First-principles data

non-crystalline Al2O3 with 7.2 surface OH groups per square nanometer, C6H6 adsorbed, 1.11 nm² cell
functional: transition-state theory on optB88-vdW//r2SCAN+rVV10
remark: not checked against measurements; includes a surface proton's move; one patch of a glass that a learned potential made; the slab has a lower form
Arrhenius E_des for intact molecular desorption at 250 °C: 0.63 eV
log10[k_des,mol (s⁻¹)] at 150 °C: 7.6
log10[k_des,mol (s⁻¹)] at 250 °C: 9.1
log10[k_des,mol (s⁻¹)] at 350 °C: 10.0
log10[k_des,mol (s⁻¹)] at 450 °C: 10.7

β-phase Si3N4(0001) covered by 6.0 OH and 6.0 NH per nm², bis(ethylcyclopentadienyl)ruthenium adsorbed on a full inhibitor layer of bis(dimethylamino)dimethylsilane (bound by SiMe2(NMe2)2 + H* → SiC4H12N* + C2H7N; 2.0 per nm²), less one molecule per cell,, 1.50 nm² cell
functional: transition-state theory on ωB97M-V//r2SCAN+rVV10
remark: not checked against measurements; the slab has a lower form; with estimated vibrations
Arrhenius E_des for intact molecular desorption at 250 °C: 1.15 eV
log10[k_des,mol (s⁻¹)] at 150 °C: 4.6
log10[k_des,mol (s⁻¹)] at 250 °C: 7.2
log10[k_des,mol (s⁻¹)] at 350 °C: 9.0

bare Ru(0001) surface, trichloro(cyclopentadienyl)hafnium adsorbed on a full inhibitor layer of (dimethylamino)trimethylsilane (bound by SiMe3(NMe2) → SiC5H14N* + ½ H2; 1.9 per nm²), less one molecule per cell,, 1.57 nm² cell
functional: transition-state theory on r2SCAN+rVV10
remark: not checked against measurements; with estimated vibrations
Arrhenius E_des for intact molecular desorption at 250 °C: 2.79 eV
log10 of the prefactor of molecular desorption in s⁻¹ at 250 °C: 19.1
log10[k_des,mol (s⁻¹)] at 150 °C: -14.2
log10[k_des,mol (s⁻¹)] at 250 °C: -7.8
log10[k_des,mol (s⁻¹)] at 350 °C: -3.5

methylated a-SiO2 representing SiOCH, with surface densities of 2.8 nm⁻² for Si-CH3 and 1.4 nm⁻² for OH, p-toluidine adsorbed, 1.45 nm² cell
functional: transition-state theory on r2SCAN+rVV10
remark: not checked against measurements; one patch of a glass that a learned potential made; the slab may have a lower form
Arrhenius E_des for intact molecular desorption at 250 °C: 0.92 eV
log10 of the prefactor of molecular desorption in s⁻¹ at 250 °C: 18.3
log10[k_des,mol (s⁻¹)] at 150 °C: 7.4
log10[k_des,mol (s⁻¹)] at 250 °C: 9.5
log10[k_des,mol (s⁻¹)] at 350 °C: 10.9
log10[k_des,mol (s⁻¹)] at 450 °C: 11.9

bare W(110), acetylacetone (enol) adsorbed, 1.13 nm² cell
functional: transition-state theory on rev-vdW-DF2//r2SCAN+rVV10
remark: this method missed its lab check on desorption
Arrhenius E_des for intact molecular desorption at 250 °C: 2.63 eV
log10[k_des,mol (s⁻¹)] at 150 °C: -10.7
log10[k_des,mol (s⁻¹)] at 250 °C: -4.7
log10[k_des,mol (s⁻¹)] at 350 °C: -0.6
log10[k_des,mol (s⁻¹)] at 450 °C: 2.3